{"compound": "rutile TiO2", "space_group": "P42/mnm", "system": "Ir on Ti's site, charge +3, spin 1, about D2h symmetry, nucleus: O with 3 Ti at 1.94 to 1.98 Å, 3.54 Å from the atom with the most spin, mean of 4 alike", "method": "r2SCAN on HSE06 geometries", "remark": "the ground state is unsure", "¹⁷O quadrupolar coupling constant C_Q [MHz]": 1.38, "net spin within the atom's Voronoi cell [electrons]": 0.010}
{"compound": "Cl on O's site in amorphous In-Ga oxide (In:Ga = 1:5)", "system": "charge -1, as a chloride ion, with two electrons trapped near it, with Cl bonded to Ga at 2.14 Å, Ga at 2.52 Å", "method": "r²SCAN", "remark": "a learned potential made the glass", "highest defect-mode frequency in the harmonic, fixed-host approximation [1/cm]": 377, "net atomic charge of that Cl from Bader analysis [e]": -0.61}
{"compound": "wurtzite GaN", "space_group": "P63mc", "system": "P on N's site next to interstitial N, charge +1, C1 symmetry, local vibrational mode: the 5th highest of 6 found about its light atoms, in a phonon gap", "method": "r²SCAN", "normalized kinetic energy distribution (KED) weight in the mode for a neighboring N atom 1.74 Å away from the defect's P": 0.47, "normalized kinetic energy distribution (KED) weight in the mode for a neighboring N atom 1.78 Å away from the defect's P": 0.19, "mode kinetic energy fraction on the defect N": 0.07, "mode kinetic energy fraction on the defect P": 0.04, "kinetic energy fraction of the mode localized on a Ga neighbor at 1.93 Å from the defect N": 0.04, "kinetic energy fraction of the mode localized on a Ga neighbor at 2.53 Å from the defect P": 0.03}
{"compound": "CdTe", "system": "germanium replacing cadmium, charge +2", "method": "r²SCAN", "Te Bader charge averaged over 4 atoms located 2.7 Å from the center of the defect [e]": -0.45, "Cd Bader charge averaged over 11 atoms located 4.7 Å from the center of the defect [e]": 0.60}
{"compound": "In replacing Si near the interface of HfO2 on Si(001)", "system": "3.0 Å into the Si from interface 1, the upper (001) face of Si against HfO2", "method": "r²SCAN", "remark": "one site in one model; shallow levels aren't counted", "ground-state charge state in the p-type limit (E_F at the Si VBM) [e]": 0.00, "stable charge state at the Si CBM [e]": -1}
{"compound": "Cu diffusion along the coincidence interface of Ru(0001) with N-terminated WC-type TaN(0001)", "system": "matched at 16:13 surface cells, rotated by 13.9°, TaN strained by 2.2% and 2.2%", "method": "r²SCAN", "remark": "this method missed its lab check; an idealized interface; not relaxed in its magnetic state", "E_m of the substitutional Cu–Ru vacancy pair along [2-1-10] [eV]": 2.03, "E_m of the substitutional Cu–Ru vacancy pair along [01-10] [eV]": 2.03}
{"compound": "2H-WSe2", "space_group": "#194", "system": "oxygen replacing selenium next to phosphorus replacing selenium, 2H polytype, at the measured lattice, charge 0, C1 symmetry", "method": "GGA-PBEsol", "average distance between the defect O atom and 3 neighboring W atoms [Å]": 2.061, "average distance between the defect P atom and 3 neighboring W atoms [Å]": 2.421}
{"compound": "product complex of the gas-phase ligand exchange Cu(dmap)2 + Zn(C2H5)2 → Cu(C2H5)(dmap) + Zn(C2H5)(dmap)", "system": "doublet; dmap: 1-dimethylamino-2-propoxide", "method": "PW6B95-D3(BJ)//ωB97X-D3(BJ)", "remark": "not checked against measurements", "relative enthalpy at 298 K (vs. separated reactants) [kJ/mol]": -114.9}